[PBEsol] GaAlSb2 (space group #160): wavenumber of the lowest-lying optical phonon at the Brillouin zone centre (negative if imaginary) = 43.76 cm⁻¹
[MACE-MPA-0 (machine-learned potential)] hcp Ir (space group #194): wavenumber of the lowest-lying optical phonon at the Brillouin zone centre (negative if imaginary) = 99.84 cm⁻¹
[PET-MAD-S 1.6 (machine-learned potential)] TiTa5Al2C4 (space group #156): wavenumber of the lowest-lying optical phonon at the Brillouin zone centre (negative if imaginary) = 49.93 cm⁻¹
[CHGNet 0.3.0 (machine-learned potential)] Sc2SeTe2, 2D sheet: wavenumber of the lowest-lying optical phonon at the Brillouin zone centre (negative if imaginary) = 38.15 cm⁻¹